When the rubidium arsenide Rb3As (space group P63/m) is calculated with DFT-r2SCAN, the net spin moment is 0.00 μ_B/atom. We ran DFT-r2SCAN on ordered SrHf0.5Zr0.5O3 (space group I4/m) and found that its net spin moment is 0.00 μ_B/atom. When GdCl2 (space group R3m) is calculated with HSE06+D3, the net spin moment is 2.67 μ_B/atom. When Li3Pr2Mg5Bi6 (space group R3m) is calculated with DFT-r2SCAN (remark: 4f moments left out), the net spin moment is 0.00 μ_B/atom.